Y3Pd2Si3 (100) (space group Cmcm), terminated by Y3Pd2Si3 over Y3Pd2Si3 by DFT-r2SCAN → outward shift δz of outer Pd atoms with respect to mid-slab -0.14 Å
La4C2Br5 (001) (space group Immm), terminated by LaBr2 over C by r2SCAN+rVV10 → outward shift δz of outer La atoms with respect to mid-slab -0.10 Å, outward shift δz of outer Br atoms with respect to mid-slab 0.11 Å
Cu2MgSnS4 (102) (space group I-42m), terminated by Cu2MgSnS4 over Cu2MgSnS4 by DFT-r2SCAN → outward shift δz of outer Mg atoms with respect to mid-slab -0.41 Å, outward shift δz of outer Cu atoms with respect to mid-slab -0.53 Å, outward shift δz of outer Sn atoms with respect to mid-slab -0.71 Å
TlF (space group Pbcm), (201) surface, ending in Tl over F by r2SCAN+rVV10 → outward shift δz of outer Tl atoms with respect to mid-slab -0.06 Å